Calculated properties

amorphous SiO2 with 4.1 OH per nm², SiH2I2 adsorbed on a full inhibitor layer of (dimethylamino)trimethylsilane (bound by SiMe3(NMe2) + H* → SiC3H9* + C2H7N; 2.8 per nm²), less one molecule per cell,, 1.45 nm² cell / r2SCAN+rVV10 (remark: one patch of a glass that a learned potential made; the slab has a lower form) / closest approach of the molecule's I to any surface Si atom: 4.01 Å / vertical position of the precursor's Si atom relative to the topmost non-hydrogen atom of the unperturbed layer, positive above: 0.3 Å / net Bader charge of the adsorbed molecule: 0.04 e
W(110) with a (2×1) overlayer of 0.5 ML O in threefold hollow sites, reaction C3H9Si* → CH3* + C2H6Si* at a full inhibitor layer of (dimethylamino)trimethylsilane (bound by SiMe3(NMe2) → SiC3H9* + C2H6N*; 1.2 per nm²), 1.70 nm² supercell / rev-vdW-DF2//r2SCAN+rVV10 (remark: r2SCAN+rVV10 missed its lab check on layers' densities and losses; the products may lie far above their lowest places) / energy change of reaction, with the products still adsorbed: 0.61 eV
clean TiN (100) facet, reaction Mo(CO)6 → Mo(CO)5* + CO* at a full inhibitor layer of pyrrole (bound by pyrrole → C4H4N* + ½ H2; 3.9 per nm²), supercell area 1.78 nm², p_gas = 10 Pa / transition-state theory on rev-vdW-DF2//r2SCAN+rVV10 (remark: not checked against measurements; from a constrained structure, not a true saddle; the inhibitors move aside, over an unknown barrier; with estimated vibrations) / lg(k/s⁻¹) for the reaction starting from the adsorbed state, 250 °C: -9.3
a-HfO2 with an OH site density of 6.7 sites/nm², tetrakis(dimethylamido)hafnium adsorbed on a full inhibitor layer of (3-aminopropyl)triethoxysilane (bound by APTES + H* → SiC7H18NO2* + C2H6O; 1.7 per nm²), less one molecule per cell,, 1.19 nm² supercell / transition-state theory on rev-vdW-DF2//r2SCAN+rVV10 (remark: not checked against measurements; one patch of a glass that a learned potential made; the reference layer relaxed to a lower form; with estimated vibrations) / Arrhenius E_a for molecular desorption at 250 °C: 1.17 eV / log10(k_des/s⁻¹) for molecular desorption at 150 °C: 8.4 / log10(k_des/s⁻¹) for molecular desorption at 250 °C: 11.0 / log10(k_des/s⁻¹) for molecular desorption at 350 °C: 12.8